tetragonal Cs2PbMgBr6 (P4/mmm)
functional: PET-OMat-S (machine-learned potential)
arithmetic mean of the Voigt and Reuss shear moduli: 8.88 GPa
E_Hill: 23.17 GPa
second-order elastic constant C11: 41.47 GPa
second-order elastic constant C12: 8.14 GPa
second-order elastic constant C13: 9.46 GPa
second-order elastic constant C33: 41.60 GPa

Nb2S3Se, 2D slab
functional: GGA-PBEsol
average distance from each atom to its closest neighbor: 2.477 angstrom
z_max − z_min of the atomic positions: 3.278 angstrom
lattice constant a: 3.332 angstrom
b lattice parameter: 5.771 angstrom
mean bond length between the Nb site and its 6 nearest neighbours: 2.492 angstrom

hexagonal La2Sc2Si3 (P-6m2), in the unit cell of La2Y2Si3
functional: GGA-PBEsol
average distance from each atom to its closest neighbor: 2.747 angstrom
first-shell ⟨d⟩ at the Sc site: 2.892 angstrom

orthorhombic MgZn2Te3 (Imm2)
functional: HSE06@PBE
computed energy gap: 2.61 eV

rhombohedral SiC4 (R3m), +2% (0001) biaxial strain
functional: MEAM (force field)
strain energy per atom: 11.29 meV/atom
average in-plane stress (tensile positive): 12.16 GPa

trigonal SiSSe (P3m1), in the unit cell of GeSSe
functional: PBE+D3(BJ)
second-order elastic constant C33: 24.40 GPa
second-order elastic constant C44: 13.37 GPa

L11 PdPt (R-3m), +3% shear strain between [11-20] and [0001]
functional: LDA
average distance from each atom to its closest neighbor: 2.706 angstrom
smallest first-neighbour distance of palladium: 2.706 angstrom
distance from palladium to the furthest atom in its first coordination sphere: 2.773 angstrom

tetragonal Co3Ru2Si10 (I4/mmm)
functional: PET-OMat-S (machine-learned potential)
lowest optical phonon frequency at Γ (imaginary shown as negative): 77.03 cm-1

rhombohedral yttrium chromite (R-3c)
functional: r²SCAN
maximum atom-resolved spin moment: 2.758 μB
expt.: YCrO3 (Pnma): ordered moment = 2.96 μB (for Cr, 4.2 K)

tetragonal BST50 (P4/mmm)
functional: HSE
computed energy gap: 3.20 eV
expt.: Ba0.5Sr0.5TiO3 (alloy, Pm-3m): optical gap = 3.96 eV (film)

Mg2CdHgTe4 (Cm), -1% biaxial strain in the (010) plane
functional: GLLB-SC
electron effective mass m*: 0.15 m_0

cubic PdIn (Pm-3m), uniaxial strain ∥ [110]: -3%, transverse dimensions constant
functional: GGA-PBEsol
average distance from each atom to its closest neighbor: 2.753 angstrom
smallest first-neighbour distance of indium: 2.753 angstrom
distance from indium to the furthest atom in its first coordination sphere: 2.809 angstrom

rhombohedral germanium monosulfide (R3m), -1.5% (0001) biaxial strain
functional: RPBE
remark: doubtful: it relaxed to a cell whose proportions differ from the given one's by over 8%; without LO-TO splitting
ω_max(Γ): 241 cm-1

IrCoAl4 (Cmmm), -1.5% uniaxial strain along [100]
functional: AM05
computed energy gap: 0.00 eV

orthorhombic hafnium oxide (Pca2_1), +1% (001) biaxial strain
functional: HSE
computed energy gap: 6.05 eV
expt.: unstrained HfO2 (phase not stated): band gap = 5.68 eV (approximate value)

orthorhombic TaNbW2S8 (Cmmm), +1.5% shear, axes [001] and [100]
functional: LDA
electronic DOS in a window of about ±0.4 eV centered on the Fermi energy: 0.441 states/eV per atom
strain energy per atom: 0.975 meV/atom
shear component of the stress tensor: 1.100 GPa

NaNbO3 (R3m), +1.6% uniaxial strain along [0001]
functional: GGA-PBEsol
mean lateral strain ε_lat: -0.426 %

RuPdSi4 (R-3m), -0.5% biaxial strain in the (0001) plane
functional: GGA-PBE
electronic DOS in a window of about ±0.4 eV centered on the Fermi energy: 0.343 states/eV per atom
strain energy per atom: 0.480 meV/atom
average in-plane stress (tensile positive): -0.909 GPa

Mo4Te7S (Cm)
functional: rev-vdW-DF2
formation energy: -0.33 eV atom⁻¹

EuGe2-type calcium disilicide (P-3m1), -1.5% (11-20) biaxial strain
functional: MACE-MPA-0 (machine-learned potential)
strain energy per atom: 3.545 meV/atom
average in-plane stress (tensile positive): -1.823 GPa

rhombohedral Li2TiMoO6 (R3)
functional: GGA-PBE
mh* (harmonic average over directions): 1.976 m_0

orthorhombic Hf2ZrAl (Pmm2), +1.6% (010) biaxial strain
functional: GGA-PBEsol
electronic DOS in a window of about ±0.2 eV centered on the Fermi energy: 0.884 states/eV per atom
⟨vF⟩: 2.720 10⁵ m/s
strain energy per atom: 4.955 meV/atom
average in-plane stress (tensile positive): 2.538 GPa

LiPd2Mg (Fm-3m)
functional: rev-vdW-DF2
formation energy: -0.58 eV atom⁻¹

hexagonal cadmium sulfide (P6_3mc)
functional: HSE06@PBE
computed energy gap: 2.06 eV
expt.: CdS (phase not stated): band gap = 2.42 eV (direct, bulk)

trigonal Mg3S2Se (P3m1)
functional: PET-OMAD-S (machine-learned potential)
lowest optical phonon frequency at Γ (imaginary shown as negative): 47.38 cm-1

In3GaSe2S2 (P3m1), -1% biaxial strain in the (0001) plane
functional: PBE+D3(BJ)
electron effective mass m*: 0.12 m_0

Ta5MoC6 (C2/m), +1.8% shear strain between [010] and [001]
functional: LAK
electronic DOS in a window of about ±0.4 eV centered on the Fermi energy: 0.319 states/eV per atom

tetragonal BaSrHf2O6 (P4/mmm)
functional: GGA-PBEsol
electron effective mass m*: 0.45 m_0

rhombohedral Li7Cu2N3 (R-3m)
functional: MACE-MPA-0+D3(BJ) (machine-learned potential)
lowest optical phonon frequency at Γ (imaginary shown as negative): -201.1 cm-1

Li2TlPb (Fm-3m), on the lattice of Li2CdPb
functional: GGA-PBEsol
arithmetic mean of the Voigt and Reuss shear moduli: 23.62 GPa
E_Hill: 62.05 GPa
second-order elastic constant C11: 73.90 GPa
second-order elastic constant C12: 46.23 GPa
second-order elastic constant C44: 33.79 GPa
Poisson's ratio νH in the Hill approximation: 0.314

orthorhombic FePtNi2 (Pmmm)
functional: LAK
electronic DOS in a window of about ±0.2 eV centered on the Fermi energy: 0.661 states/eV per atom
⟨vF⟩: 3.746 10⁵ m/s
near-EF spin polarization: -61.12 %
maximum atom-resolved spin moment: 3.255 μB

rhombohedral SnHfGe2 (R3m)
functional: GGA-PBE
formation energy: 0.25 eV atom⁻¹